Computed values

monoclinic HfO2 (P21/c), La on Hf's site next to Sc on Hf's site by DFT (r2SCAN) -> metastable (1-/2-) double acceptor level above the valence band 0.65 eV
monoclinic zirconia, F at an interstitial site complexed with a Ca dopant on a Zr site by DFT (r2SCAN) (remark: Ca_Zr–F_i(-1) can rearrange into a lower defect; the host may rearrange around Ca_Zr–F_i(-1); Ca_Zr–F_i can rearrange into a lower defect) -> metastable (1-/2-) double acceptor level above the valence band 1.39 eV
α-alumina (R-3c, No. 167), F dopant on an O site by DFT (r2SCAN) -> metastable (1+/0) donor level above the valence band 7.26 eV, metastable (0/1-) acceptor level above the valence band 6.31 eV
ordered Hf0.5Zr0.5O2 (Pc, No. 7), H at an interstitial site, ordered alloy by DFT (r2SCAN) -> metastable (1+/0) donor level above the valence band 4.40 eV, metastable (0/1-) acceptor level above the valence band 1.99 eV
wurtzite gallium nitride, native Ga interstitial complexed with a Sc dopant on a Ga site by hybrid DFT (HSE06) (remark: Sc_Ga–Ga_i(+3) has rearranged away from the named sites) -> metastable (3+/2+) triple donor level above the valence band 2.63 eV, metastable (3+/2+) triple donor level below the conduction band 0.56 eV
low quartz (silica), Na at an interstitial site by hybrid DFT (HSE06) -> metastable (1+/0) donor level above the valence band 7.39 eV, metastable (1+/0) donor level below the conduction band 0.39 eV